Formula  Space group  System  Functional  Remark  Result
AgCuIn2Se2Te2  C2, No. 5  -  DFT (r2SCAN)  -  atomic volume 29.1 Å³/atom
FePtCu2  P4mm, No. 99  neutral platinum vacancy defect (Vac(Pt)), 32-atom simulation cell, with respect to the elemental phases  rMS-RPBEl  doubtful: it includes the strain energy of another functional's geometry  defect formation energy 2.07 eV
PtCoGe  -  (010) slab, film thickness ~9 Å, plane indexed on the ordered lattice, Ru replacing the outermost Co atoms  DFT-PBEsol  -  electronic density of states near the Fermi level (within about 0.2 eV) 0.954 states/eV per atom; spin polarization P close to the Fermi level -27.03 %; highest spin magnetic moment among all atomic sites 0.529 μB
BaIrIn2  Cmcm, No. 63  -  HSEsol+SOC  -  calculated energy band gap 0.00 eV